Computed values

We ran HSE06+D3 on triclinic ordered AlSeBr0.25Cl0.25I0.5 (P1, triclinic) (lattice fixed to that of Al4Te4BrClI2) and found that its calculated min. direct gap is 2.781 eV.
When MnTl12 (Im-3) is calculated with PBEsol, the optical reflectivity at a wavelength of 589 nm is 79.02 %, the n at 589 nm is 1.932, the k at 589 nm is 5.314, the n at 193 nm is 0.518 and the k at 193 nm is 1.726.
When rhombohedral HfV3C3Si (R3m, rhombohedral) is calculated with HSE06, the formation energy from the elements is -0.60 eV per atom.
When rhombohedral TaTiCo3Cu (R3m, rhombohedral) (+0.8% [0001] uniaxial strain) is calculated with MS-B86bl, the DOS within ~0.2 eV of EF is 1.118 states/eV per atom.
When trigonal AuAgCl6 (P312, trigonal) (+2.25% (0001) biaxial strain) is calculated with PBEsol+D3, the calculated min. direct gap is 0.522 eV.
When tetragonal UFeAs2 (P4/nmm, tetragonal) is calculated with MS-B86bl, the net magnetization is 0.16 μB per atom.
We ran r2SCAN on tetragonal TaP (I41md, tetragonal) and found that its volume per atom is 15.8 Å3/atom.
When trigonal AgNiIn2 (P3m1, trigonal) is calculated with LDA (remark: doubtful: it includes the strain energy of another functional's geometry), the formation energy from the elements is 0.18 eV per atom.
When rhombohedral Fe2IrB3 (R32, rhombohedral) is calculated with LDA (remark: doubtful: it includes the strain energy of another functional's geometry), the formation energy from the elements is -0.30 eV per atom.
We ran optB88-vdW on monoclinic ordered Mo0.25W0.75Te2 (Pm, monoclinic) and found that its DOS within ~0.4 eV of EF is 0.266 states/eV per atom.
When tetragonal Cs2HfBr5I (I4mm, tetragonal) (+2% (110) biaxial strain) is calculated with LAK (remark: doubtful), the effective mass of electrons is 1.66 m₀.
We ran r2SCAN on trigonal KGaBiH (P3m1, trigonal) and found that its C33 is 27.01 GPa, its C44 is 13.72 GPa, its ν_VRH is 0.223, its vL (polycrystal) is 3.033 km/s, its transverse wave speed cT in a polycrystalline solid is 1.810 km/s and its Debye characteristic temperature from elastic data is 201.4 K.
When Sn2HfF8 (C2/m) (-1.5% biaxial strain in the (001) plane) is calculated with GW (G0W0@HSE06), the calculated energy band gap is 6.80 eV.
We ran r2SCAN on HfTa2CrC3 (R3m) and found that its formation energy from the elements is -0.60 eV per atom.
We ran rev-vdW-DF2 on monoclinic Al3B3N5As (Cm, monoclinic) and found that its volume per atom is 12.5 Å3/atom.
When LuAlB2O6 (R-3) is calculated with SevenNet-0 (machine-learned potential), the compression modulus is 165 GPa.
When rhombohedral Ta3Y2S6 (R32, rhombohedral) is calculated with HSE06, the calculated energy band gap is 0.00 eV.
When cubic CsSrH3 (Pm-3m, cubic) is calculated with GW (G0W0@PBE), the calculated energy band gap is 4.88 eV.
When trigonal ScAgSe2 (P3m1, trigonal) is calculated with HSE06, the volume per atom is 24.0 Å3/atom.
We ran r2SCAN on rhombohedral Ti2Te3 (R-3, rhombohedral) (-3% (10-10) biaxial strain) and found that its DOS within ~0.2 eV of EF is 0.650 states/eV per atom, its E_strained − E_unstrained is 17.05 meV atom⁻¹ and its half-trace of the in-plane stress tensor (compression negative) is -3.786 GPa.
We ran HSE06 on hexagonal Cd4IrAuIn2 (P-6m2, hexagonal) and found that its calculated energy band gap is 0.00 eV.
When trigonal Pb3Sn3S4Se2 (P3m1, trigonal) is calculated with PBEsol, the G_Hill is 32.09 GPa, the E_VRH is 81.33 GPa, the C11 is 99.10 GPa, the C12 is 30.06 GPa, the C13 is 45.61 GPa and the C33 is 83.38 GPa.
We ran PBEsol on trigonal MgZn5Se2Te4 (P3m1, trigonal) (-2.4% (0001) biaxial strain) and found that its effective mass of electrons is 0.11 m₀.
We ran HSEsol on tetragonal CuAl8 (I4/mmm, tetragonal) (+1% (001) biaxial strain) and found that its calculated energy band gap is 0.00 eV.